MgZnSiGeO6 (R3), Ga_Mg, 1 out of 4 | DFT-r2SCAN | substitution energy E_sub 5.2 eV
TiSiC2 (P3m1) | DFT-PBE | mean atomic volume 12 A^3/atom
NbWS4 (Pm), 2D slab, 1 layer thick | PW91 | electron work function 5.9 eV
Cr2SbTe (P-6m2), (11-20) facet, 6.0 Å thick layer | DFT (LDA) (remark: doubtful: it includes the strain energy of another functional's geometry) | surface energy σ 1.2 J/m²